Calculated properties

LaSb3O9 (space group Cmcm), (100) surface, ending in 2 O over LaSb3O5, from the bulk band edges / HSE06 / ionization energy: 8.65 eV
Hg2Cd3SeS4 (space group I-4m2), (100) surface, ending in Hg2Cd3SeS4 over Hg2Cd3SeS4, from the bulk band edges / r2SCAN+rVV10 / ionization energy: 5.86 eV
Ba₂H₃Br(0001) (space group P-3m1), terminated by half a layer of Br over Ba, from the bulk band edges / HSE06 / ionization energy: 5.26 eV
CaZnFe(AsO₄)₂(O₂) (space group P-1), (112) slab, terminated by half a layer of Ca over O, from the bulk band edges / HSE06 / ionization energy: 9.04 eV
Cu₂ZrF₈(001) (space group I222), terminated by Cu over 2 F, from the bulk band edges / r2SCAN / ionization energy: 7.85 eV
Cd2SnSiP4 (space group I-4), (001) surface, ending in half a plane of CdSn over 2 P, from the bulk band edges / r2SCAN / ionization energy: 4.62 eV
LaY₂TaO₇(001) (space group Cmcm), terminated by Y₂O₃ over 2 O, from the bulk band edges / HSE06 / ionization energy: 5.91 eV
orthorhombic perovskite FeTiO₃(100), terminated by 2 O over O, from the bulk band edges / HSE06 / ionization energy: 5.60 eV